Calculated properties

At the one-shot HSE06 on r2SCAN+rVV10 orbitals and geometries level, a substrate-free film of 4 cation planes cleaved parallel to (111) from a rhombohedral HfO2 crystal (R3) (indexed on a 5.1 × 5.1 × 5.1 Å cell, bare, faces named by its polarization as cut) (remark: not checked against measurements) shows a parent bulk phase energy with the monoclinic (P21/c) bulk set to zero of 211.0 meV per cation.
At the r2SCAN+rVV10 level, an unsupported (101) nanosheet comprising 8 cationic layers of orthorhombic Pca21-ZrO2 (polar axis c, with 5 H2O taken up on each face per 37 Å² cell) (remark: not checked against measurements) shows a parent bulk phase energy with the monoclinic (P21/c) bulk set to zero of 34.8 meV per cation.
At the r2SCAN+rVV10 level, a substrate-free Hf0.5Zr0.5O2 film 8 cation layers thick, cut parallel to the (112) plane of the tetragonal P42/nmc crystal (indexed on a 3.6 × 3.6 × 5.2 Å cell, Hf and Zr in alternate planes, with 3 × (O added as a peroxide) on each face per 37 Å² cell) (remark: not checked against measurements) shows a parent bulk phase energy with the monoclinic (P21/c) bulk set to zero of 94.9 meV per cation.